We ran DFT-r2SCAN on an O atom (neighbours Ga at 1.86 Å (which has 4 O), Zn at 1.96 Å (3 O), Zn at 2.08 Å (4 O), In at 2.16 Å (5 O); 2.44 Å from the defect) at an O vacancy holding two H (charge 0; as two H on metals; the missing O was bonded to 2 In and 2 Zn; nearest metals Zn at 1.9 Å, In at 2.2 Å, Zn at 2.5 Å, In at 2.5 Å and Zn at 3.0 Å) in amorphous oxide with a metal composition of In:Ga:Zn = 3:1:1 (remark: not checked against measurements; a learned potential made the glass; with the core hole its sign may differ) and found that its initial-state O 1s binding-energy shift (relative to its element's mean in the defect-free film) is 0.71 eV and its initial-state O 1s binding-energy shift (relative to the same atom without the defect) is 0.36 eV.
When RuO/Al-terminated RuAl(100) with an O precoverage of 20.5 nm⁻² (surface cell area 1.07 nm²) is calculated with optB88-vdW//rev-vdW-DF2 (remark: the same calculation in rev-vdW-DF2 missed its lab check on clean surfaces; the surface itself rearranges; the layer rearranges into a higher form than its reference, and a lower one may exist; the layer has a lower arrangement that the search missed; may include a further rebuilding of the surface), the formation energy (against Ru(s), H2O(g) and H2(g)) is 1.08 eV and the change in adsorption energy from the clean surface (positive if weaker) is 0.49 eV.
We ran optB88-vdW//r2SCAN+rVV10 on an inhibitor layer of butanal (bound by butanal → C4H7O* + H*) on clean TiSi2(001) with the C54 structure (1.57 nm² supercell) (remark: r2SCAN+rVV10 missed its lab check on layers' densities and losses; the slab has a lower form) and found that its saturation coverage (until sites run out or further molecules gain over 1.4 eV less than the first) is 4.5 molecules per nm².
We ran LAK ΔSCF on r2SCAN geometries on an In atom (neighbours O at 2.14, 2.17, 2.22, 2.26 and 2.31 Å; H at 1.97 Å; nearest metal Zn at 3.02 Å; 1.97 Å from the defect) at an O vacancy holding one H (charge +1; as H on metal; the missing O was bonded to 2 In, 1 Ga and 1 Zn; nearest metals In at 2.1 Å, Zn at 2.2 Å, In at 2.2 Å, Ga at 2.5 Å and Zn at 3.0 Å) in amorphous oxide with a metal composition of In:Ga:Zn = 2:1:1 (remark: not checked against measurements; a learned potential made the glass; without the cell's charged background, about 0.2 eV higher per unit of positive charge) and found that its core-level In 3d binding-energy shift (relative to its element's mean in the defect-free film) is 0.28 eV.
When Ge-Ge scission by H2O(l) (Ge model cluster: GeH2(GeH3)-GeH3) (microsolvated by 3 additional waters, in pure water, direct adduct-free channel, not the lowest channel located) is calculated with r2SCAN-D4/SMD//B3LYP-D4 (remark: this method missed its lab check; the vibrations don't confirm a saddle; ωB97M-V's barriers for Ge and SiGe are far above those from measured etch rates), the Gibbs energy barrier at 25 °C (largest rise from the reactants or any minimum reached first) is 165.3 kJ/mol.
We ran scalar-relativistic CCSD(T) on a two-atom system of uncharged Ti and Ba in free space (ΔE = E_pair − ΣE_atom, lowest electronic state identified) (remark: not checked against measurements) and found that its interaction energy (0.4 Å apart) is 3722.3 eV, its interaction energy (0.45 Å apart) is 2710.1 eV, its interaction energy (0.5 Å apart) is 1980.9 eV, its interaction energy (0.6 Å apart) is 1085.4 eV, its interaction energy (0.7 Å apart) is 642.1 eV and its interaction energy (0.8 Å apart) is 407.7 eV.
When a two-atom system of uncharged Te and Hg in free space (different orbitals for different spins, lowest state found) is calculated with scalar-relativistic r2SCAN, the net number of unpaired spins (0.4 Å apart) is 2, the net number of unpaired spins (0.45 Å apart) is 2, the net number of unpaired spins (0.5 Å apart) is 2, the net number of unpaired spins (0.6 Å apart) is 4, the net number of unpaired spins (0.8 Å apart) is 2 and the net number of unpaired spins (0.9 Å apart) is 2.
When the reaction O-H* + HfCp(NMe2)3 → O-Hf(C5H5)(NMe2)2* + HNMe2 (HfCp(NMe2)3 = (cyclopentadienyl)tris(dimethylamido)hafnium) at a full inhibitor layer of acetic acid (bound by AcOH + OH* → C2H3O2* + H2O; 3.4 per nm²) on amorphous SiO2 with 4.1 OH per nm² (1.45 nm² cell, gas at 10 Pa) is calculated with transition-state theory on optB88-vdW//r2SCAN+rVV10 (remark: not checked against measurements; an unconfirmed saddle; one patch of a glass that a learned potential made; the slab has a lower form; with estimated vibrations), the log10 of the net rate per site in s⁻¹, ignoring competing reactions (150 °C) is -2.3, the log10 of the net rate per site in s⁻¹, ignoring competing reactions (250 °C) is -2.9 and the log10 of the net rate per site in s⁻¹, ignoring competing reactions (350 °C) is -3.2.
When gaseous YCl2(NEtMe)⁺ (doublet, rearranged, cation of: dichloro(ethylmethylamido)yttrium) is calculated with ωB97X-D3(BJ), the shortest Y-Cl distance is 2.391 Å and the Y-N distance is 2.337 Å.
When (CH3)3CN/W(110) is calculated with RPBE//rev-vdW-DF2 (remark: the same calculation in rev-vdW-DF2 missed its lab check), the formation energy (against CH4(g), NH3(g) and H2(g)) is 2.40 eV.
We ran DFT-r2SCAN on Va_N-Mg_Si in beta-Si3N4 (charge -1, on the N site with 3 Si at 1.73 Å, atom: Si with 3 N at 1.74 to 1.77 Å, 1.6 Å from the defect) (remark: the vacancy's electrons may be shared out unevenly) and found that its Bader charge of Si (ground state) is 2.23 e and its change in the Bader charge of Si (from the perfect crystal) is -0.85 e.
When an O atom (bonded to 1 In and 2 Ga; 2.70 Å from the defect) at interstitial H (charge -1; as H on metal; nearest metals Ga at 1.8 Å, In at 2.0 Å, In at 2.7 Å, In at 3.1 Å and In at 3.4 Å) in amorphous InGaO_x (In/Ga = 1/1) is calculated with HSE06 on r2SCAN geometries (remark: such values missed their lab check; a learned potential made the glass; usually not the lowest form at this charge; includes a lasting rearrangement of the glass), the quadrupole coupling C_Q of ¹⁷O is 5.45 MHz.
When the reaction Al(CH3)2* + CuI* → Al(CH3)2I* + Cu* on Cu(111) is calculated with harmonic transition-state theory on rev-vdW-DF2 (remark: this method missed its lab check on barriers; the saddle is only one stage's, and another may be higher; DFT didn't follow the whole path), the log10 of the forward rate constant in s⁻¹ (200 °C, per site at unit coverages) is 10.8, the log10 of the forward rate constant in s⁻¹ (300 °C, per site at unit coverages) is 10.9, the log10 of the forward rate constant in s⁻¹ (400 °C, per site at unit coverages) is 10.9 and the log10 of the backward rate constant in s⁻¹ (300 °C, per site at unit coverages) is 11.3.
We ran DFT-HSE06 on nitrogen substituting for oxygen in amorphous InGaZnO4 with a low density of 4.75 g/cm³ (O site, original bond lengths 2.06 Å (Zn), 2.07 Å (In), 2.09 Å (In)) (remark: a learned potential made the glass; not checked against measurements, and a related check on crystals missed; a single hole may be bound too weakly; one site in one model) and found that its transition level below conduction band (+1/0) is 1.06 eV, its transition level below conduction band (0/-1) is 0.66 eV, its transition level above valence band (+1/0) is 1.18 eV and its transition level above valence band (0/-1) is 1.58 eV.
When the aqueous conversion of [ZnCl(H2O)5]⁺ (octahedral, singlet) to [ZnCl(H2O)3]⁺ (tetrahedral, singlet) (atom balance closed with H2O(liq)) is calculated with ωB97M-V/SMD//B3LYP-D4 with no outer waters (remark: not checked against measurements), the standard Gibbs energy change at 25 °C is 6.1 kJ/mol.
When the gas-phase dissociative ionization e⁻ + InMe(vinyl) → InMe⁺ + C2H3 + 2 e⁻ is calculated with B2GP-PLYP-D3(BJ)//ωB97X-D3(BJ) (remark: not checked against measurements), the thermochemical threshold energy at 0 K is 8.74 eV.
When Mg on Sc's site in cubic Sc2O3 [Ia-3] (charge -1, on the Sc site with 6 O at 2.12 Å) is calculated with DFT-r2SCAN, the Bader charge of O (mean over 6 atoms 2.1 Å from the defect's centre) is -1.41 e, the Bader charge of Sc (mean over 6 atoms 3.2 Å from the defect's centre) is 2.07 e and the Bader charge of Sc (mean over 3 atoms 3.7 Å from the defect's centre) is 2.06 e.
When polar orthorhombic (Pca21) Hf0.5Zr0.5O2 with Nb on 6.25% of the cation sites and N on 3.12% of the anion sites (stress-free, one quasi-random Hf15Zr15Nb2O62N2 cell, uniform polarization reversal with the polar and spacer layers swapping roles) is calculated with DFT (LDA) (remark: the same calculation in r2SCAN+rVV10 missed its lab check; another path to the same state is lower; real films switch at far lower fields), the intrinsic coercive field from the path's steepest slope (forward) is 19.3 MV/cm and the intrinsic coercive field from the path's steepest slope (backward) is 19.0 MV/cm.
We ran LAK on r2SCAN geometries on an O atom (of a hydroxyl; neighbours Zn at 2.00 Å (which has 4 O), In at 2.28 Å (5 O), In at 2.42 Å (3 O); H at 0.979 Å; 0.98 Å from the defect) at interstitial H (charge -1; as a hydroxyl; nearest metals Zn at 2.5 Å, Zn at 2.6 Å, In at 2.7 Å, In at 2.8 Å and Zn at 2.9 Å) in amorphous oxide with a metal composition of In:Ga:Zn = 1:1:4 (remark: such values missed their lab check; a learned potential made the glass; it may ionize in a larger cell; metals trap two of the electrons, and in HSE06 such forms are almost never as stable as charge +1) and found that its quadrupole coupling C_Q of ¹⁷O is -5.87 MHz and its field-gradient asymmetry η is 0.21.
We ran DFT-PBEsol on Sc-substituted polar orthorhombic ZrO2 with Sc on 6.25% of cation sites and 1.56% of the O sites vacant to compensate it ((001) film, +3% biaxial strain, one Zr30Sc2O63 SQS) (remark: not checked against measurements) and found that its mean static permittivity (at fixed strain) is 30.4, its static permittivity normal to the film (at fixed strain) is 31.4, its mean optical permittivity is 5.43, its static permittivity along the long axis a (at fixed strain) is 24.0, its static permittivity along b (at fixed strain) is 35.9 and its static permittivity along the polar axis c (at fixed strain) is 31.4.
When a surface Mo atom (bonded to O and 10 Mo, and to O of the adsorbate; 1.1 Å below the adsorbate-free surface's top heavy atom) beside reacted CF3COOH (split into C2F3O2 (on Mo) and H (on Mo)) on Mo(110), with half a layer of O in threefold hollows (2×1) (coverage 0.89 per nm²) is calculated with r2SCAN on r2SCAN+rVV10 geometries (remark: other products may be lower), the Bader charge of Mo (ground state) is 0.60 e and the Bader charge of Mo (with the core hole, counting its charge) is 0.15 e.
We ran a collision-limit estimate on ωB97M(2)//PBE0-D3(BJ) on the gas-phase reaction AsCl2(NCO) → AsCl2 + NCO (remark: not checked against measurements) and found that its log10 of an upper bound on the high-pressure rate constant in s⁻¹ (200 °C) is -17.3, its log10 of an upper bound on the high-pressure rate constant in s⁻¹ (300 °C) is -11.1 and its log10 of an upper bound on the high-pressure rate constant in s⁻¹ (400 °C) is -6.7.
We ran DFT-r2SCAN on the point defect Ti_i in Al3Ti [I4/mmm, no. 139] (Al3Ti-type structure) (remark: not checked against measurements; its lowest form is Ti on Al's site plus Al interstitial; uses lower magnetic states in which it wasn't relaxed) and found that its effective formation energy (stoichiometric crystal at 300 °C) is 3.57 eV and its binding energy (positive if they attract) (Ti on Al's site and Al interstitial) is 0.03 eV.
We ran DFT-r2SCAN on an In atom (neighbours O at 2.05, 2.06, 2.07 and 2.10 Å; nearest metal Ga at 3.16 Å; 2.16 Å from the defect) at an O vacancy (charge +1; the missing O was bonded to 2 In and 2 Zn; nearest metals In at 2.0 Å, Zn at 2.1 Å, In at 2.2 Å, Zn at 2.6 Å and Ga at 3.6 Å) in amorphous oxide with a metal composition of In:Ga:Zn = 5:1:6 (remark: not checked against measurements; a learned potential made the glass; this method's Ga and In couplings were 30 to 70% too small in two measured radicals; the isotropic part lacks core polarization; this form is never the stable one in HSE06) and found that its isotropic ¹¹⁵In hyperfine coupling is 271 MHz, its principal ¹¹⁵In hyperfine value (smallest in size) is 262 MHz, its principal ¹¹⁵In hyperfine value (middle in size) is 263 MHz and its principal ¹¹⁵In hyperfine value (largest in size) is 289 MHz.
We ran ωB97M-V/SMD//B3LYP-D4 with 12 explicit outer waters on the conversion of [Si(OH)4] to [Si(C3H3O4)(OH)3(H2O)] by uptake of one C3H4O4 molecule in water (ligand, in any protonation state: malonate) (remark: not checked against measurements, and ωB97M-V/SMD's mean absolute error on binding constants is 1.8 log units) and found that its log10 of the equilibrium constant at 25 °C is -6.3 and its standard Gibbs energy of reaction at 25 °C is 35.8 kJ/mol.
When a C atom (in C10H14IrO4; bonded to 3 H and C; one of 4 alike) of the adsorbed product of the step Si-H* + Ir(acac)3 → Si-Ir(acac)2* + Hacac on hydrogen-passivated Si(100)-2×1 surface with a single H on every dimer atom (adsorbed at an areal density of 0.85/nm²) is calculated with HSE06 ΔSCF on r2SCAN+rVV10 geometries (remark: not checked against measurements; the product may have lower forms), the core-level C 1s binding-energy shift (relative to C bonded to 3 H and C in gaseous Ir(acac)3) is -0.28 eV.
We ran RPBE//rev-vdW-DF2 on H loss from cyclo[C(CCH3)CCHCHCH]* to the surface, giving cyclo[C(CCH2)CCHCHCH]* + H*, on Ni/Si-terminated NiSi(111) (remark: not checked against measurements) and found that its reaction energy (each species adsorbed separately) is 0.15 eV.
We ran optB88-vdW//rev-vdW-DF2 on Al-terminated θ-CuAl2(001) with an adlayer of C atoms (surface cell area 1.46 nm²) (remark: not checked against measurements; the surface itself rearranges) and found that its mean formation energy per adsorbate (8.2 per nm², against CH4(g) and H2(g)) is 1.68 eV and its mean formation energy per adsorbate (10.9 per nm², against CH4(g) and H2(g)) is 1.73 eV.
When Cu substituting for Si at the Σ11 (113)[1-10] symmetric tilt grain boundary in fluorite NiSi2 (one solute atom per 0.72 nm²) is calculated with RPBE (remark: not checked against measurements; the solute relaxes over 1 Å off that site), the segregation energy from a substitutional site in bulk NiSi2 (negative if bound) (most stable site) is 0.08 eV.
We ran DFT-PBEsol on a perovskite cell of 4 SrTiO3 units with 1 of its titanium atoms replaced by zirconium ((111) film at -2% biaxial strain, space group P1, pseudocubic axes a ≤ b ≤ c, single domain at 0 K and fixed strain) (remark: the same calculation in r2SCAN+rVV10 missed its lab check; for one orientation of the dopants; seems to include a switch that may be irreversible; the cell is polar, so this may be a frozen ferroelectric's response; omits the quantum motion that keeps real SrTiO3 non-polar) and found that its permittivity between fields of ±1 MV/cm (normal to the film) is 157, its polarization induced by 1 MV/cm (normal to the film, in the stiffer sense) is 8.83 μC/cm² and its energy density stored at 1 MV/cm (normal to the film, in the stiffer sense) is 3.53 J/cm³.
When the gas-phase reaction HfF4(NCMe) → HfF4 + MeCN (NCMe: acetonitrile) is calculated with a collision-limit estimate on PBE0-D3(BJ) (remark: not checked against measurements), the log10 of an upper bound on the high-pressure rate constant in s⁻¹ (200 °C) is 8.9, the log10 of an upper bound on the high-pressure rate constant in s⁻¹ (300 °C) is 10.3 and the log10 of an upper bound on the high-pressure rate constant in s⁻¹ (400 °C) is 11.3.
When CO2 adsorbed on bare Ge(100), with buckled dimers (p(2×2)) (coverage 0.78 per nm², intact) is calculated with rev-vdW-DF2//r2SCAN+rVV10 (remark: the same calculation in r2SCAN+rVV10 missed its lab check), the adsorption energy (negative if bound) is -0.21 eV.